First-principles data

Compound; Space group; Theory; Remark; Electron effective mass [m0]
tricesium hexafluoroscandate; I4/m, tetragonal; DFT-r2SCAN; -; 0.48
LiHfIrGe; F-43m, cubic; WC; -; 0.32
Ba5SSe4; Immm; AM05; doubtful; 0.43
MgZnO2; I41/amd, tetragonal; DFT-PBEsol; -; 0.27
RbKBaSrCl6; R3, rhombohedral; LAK; -; 0.48
BiAlS3; P21/m; DFT-r2SCAN; doubtful; 0.70
BaYSe2F; P4/mmm, tetragonal; AM05; -; 0.31
CsLiTeBrCl5; P1, triclinic; TASK; doubtful; 4.65
BeZn5Se6; P3m1, trigonal; DFT-PBEsol; -; 0.12
Ca2ZnO3; Cc, monoclinic; DFT-PBEsol; -; 0.40
Ca4CdTe5; I4/mmm, tetragonal; DFT-PBEsol; doubtful; 0.17
PbSnS3; C2/m, monoclinic; HSEsol; -; 0.31
ZnInGaSe4; I-4; WC; -; 0.10
Si7Ge5P16; P1, triclinic; WC; doubtful; 0.63
CuSiSbS; R3m; DFT-r2SCAN; -; 0.23
Pb4SnS3Te2; Imm2, orthorhombic; TASK; doubtful: the cells may differ in a second way, such as a distortion that only some of them made, so their differences needn't come from the stated change; 0.20
Ge5SiN8; R-3m, rhombohedral; DFT-PBEsol; -; 0.40
InAl4As3Bi2; Imm2; LAK; -; 0.06
RbCdPBr3Cl3; P1; rev-vdW-DF2; doubtful; 1.77
Au2AlAsS4; P1, triclinic; DFT-PBEsol; -; 1.50
CaAlGaPo4; I222, orthorhombic; DFT-r2SCAN; -; 0.21
Ba2MgS2I2; I4/mmm, tetragonal; DFT-r2SCAN; -; 0.50
CsZnAs; P-6m2, hexagonal; rMGGAC; -; 0.18
CdHgZn2Te4; P-4m2, tetragonal; DFT-PBEsol; -; 0.04
CaCd2Zn2S5; R3m, rhombohedral; DFT-r2SCAN; -; 0.20
AlGa2NO7; Cm; r2SCAN+D3(BJ); doubtful; 7.56
magnesium boronitride; P4/mmm, tetragonal; DFT-r2SCAN; -; 0.30
CuAg2Al3S6; C2, monoclinic; DFT-PBEsol; -; 0.21
InGaS2; Pmn21, orthorhombic; PBEsol+D3(BJ); -; 0.26
Fr2AsOF5; I4mm, tetragonal; DFT-PBEsol; -; 0.70
Tl2ZrCl4Br2; C2/m, monoclinic; DFT-r2SCAN; -; 1.84
Al2B4N5As; R3, rhombohedral; N12; -; 1.20